Calculated properties

Crystal	Symmetry	Theory	Result
cubic MgPt2Sc	Fm-3m	DFT-r2SCAN	PDOS(EF) of scandium 3d orbitals per eV per atom of Sc 0.63; PDOS(EF) of platinum 5d orbitals per eV per atom of Pt 0.24
NiCu3	Cmmm	DFT-r2SCAN	PDOS(EF) of nickel 3d orbitals per eV per atom of Ni 0.88; PDOS(EF) of copper 3d orbitals per eV per atom of Cu 0.13
tetragonal La2NSnSr	P4/mmm	r2SCAN+rVV10	PDOS(EF) of strontium 4d orbitals per eV per atom of Sr 0.30; PDOS(EF) of lanthanum 5d orbitals per eV per atom of La 0.76; PDOS(EF) of lanthanum 4f orbitals per eV per atom of La 0.079; PDOS(EF) of tin 5s orbitals per eV per atom of Sn 0.006; PDOS(EF) of tin 5p orbitals per eV per atom of Sn 0.12; PDOS(EF) of nitrogen 2p orbitals per eV per atom of N 0.032
IrCu4Zn5	P4/mmm	DFT-r2SCAN	PDOS(EF) of iridium 5d orbitals per eV per atom of Ir 0.42; PDOS(EF) of copper 3d orbitals per eV per atom of Cu 0.068; PDOS(EF) of zinc 3d orbitals per eV per atom of Zn 0.010
monoclinic Ca2CuO6Ru	C2	r2SCAN+U	PDOS(EF) of calcium 3d orbitals per eV per atom of Ca 0.009; PDOS(EF) of copper 3d orbitals per eV per atom of Cu 0.045; PDOS(EF) of ruthenium 4d orbitals per eV per atom of Ru 0.25; PDOS(EF) of oxygen 2p orbitals per eV per atom of O 0.071
orthorhombic B2MoV	Amm2	DFT-r2SCAN	PDOS(EF) of vanadium 3d orbitals per eV per atom of V 0.99; PDOS(EF) of molybdenum 4d orbitals per eV per atom of Mo 0.58; PDOS(EF) of boron 2p orbitals per eV per atom of B 0.075
Pd5Ag4Zn	P4/mmm	DFT-r2SCAN	PDOS(EF) of palladium 4d orbitals per eV per atom of Pd 0.33; PDOS(EF) of silver 4d orbitals per eV per atom of Ag 0.063; PDOS(EF) of zinc 3d orbitals per eV per atom of Zn 0.007
orthorhombic Bi2SeY3	Immm	r2SCAN+rVV10	PDOS(EF) of yttrium 4d orbitals per eV per atom of Y 0.53; PDOS(EF) of bismuth 6s orbitals per eV per atom of Bi 0.004; PDOS(EF) of bismuth 6p orbitals per eV per atom of Bi 0.099; PDOS(EF) of selenium 4p orbitals per eV per atom of Se 0.045
orthorhombic CrSb2	Pnnm	DFT-r2SCAN	PDOS(EF) of chromium 3d orbitals per eV per atom of Cr 0.38; PDOS(EF) of antimony 5s orbitals per eV per atom of Sb 0.007; PDOS(EF) of antimony 5p orbitals per eV per atom of Sb 0.16
NASICON-type O12P3Ti2	-	DFT-r2SCAN	PDOS(EF) of titanium 3d orbitals per eV per atom of Ti 0.031; PDOS(EF) of phosphorus 3p orbitals per eV per atom of P 0.004; PDOS(EF) of oxygen 2p orbitals per eV per atom of O 0.60
monoclinic In7Pt4Y3	C2/m	DFT-r2SCAN	PDOS(EF) of yttrium 4d orbitals per eV per atom of Y 0.56; PDOS(EF) of platinum 5d orbitals per eV per atom of Pt 0.18; PDOS(EF) of indium 5s orbitals per eV per atom of In 0.039; PDOS(EF) of indium 5p orbitals per eV per atom of In 0.29
Ag2Ga5Al5	C2/m	DFT-r2SCAN	PDOS(EF) of silver 4d orbitals per eV per atom of Ag 0.054; PDOS(EF) of gallium 4s orbitals per eV per atom of Ga 0.10; PDOS(EF) of gallium 4p orbitals per eV per atom of Ga 0.24; PDOS(EF) of aluminum 3p orbitals per eV per atom of Al 0.22
orthorhombic Pd3SnSr3	Cmcm	DFT-r2SCAN	PDOS(EF) of strontium 4d orbitals per eV per atom of Sr 0.46; PDOS(EF) of palladium 4d orbitals per eV per atom of Pd 0.23; PDOS(EF) of tin 5s orbitals per eV per atom of Sn 0.062; PDOS(EF) of tin 5p orbitals per eV per atom of Sn 0.61
cubic Al2Fe3La5	I2_13	DFT-r2SCAN	PDOS(EF) of lanthanum 5d orbitals per eV per atom of La 0.64; PDOS(EF) of lanthanum 4f orbitals per eV per atom of La 0.085; PDOS(EF) of iron 3d orbitals per eV per atom of Fe 0.81; PDOS(EF) of aluminum 3p orbitals per eV per atom of Al 0.38
orthorhombic Cu3Si	Imm2	DFT-r2SCAN	PDOS(EF) of copper 3d orbitals per eV per atom of Cu 0.083; PDOS(EF) of silicon 3p orbitals per eV per atom of Si 0.28
antiperovskite Mn3RhN	Pm-3m	DFT-r2SCAN	PDOS(EF) of manganese 3d orbitals per eV per atom of Mn 0.38; PDOS(EF) of rhodium 4d orbitals per eV per atom of Rh 0.38; PDOS(EF) of nitrogen 2p orbitals per eV per atom of N 0.064